DFT results

Compound & Space group & System & Theory & Formation energy from the elements [eV atom⁻¹] \\
\hline
titanium aluminum boride TiAlB$_4$ & P6/mmm & superlattice with 1/1 periodicity & GGA-PBEsol & -0.53 \\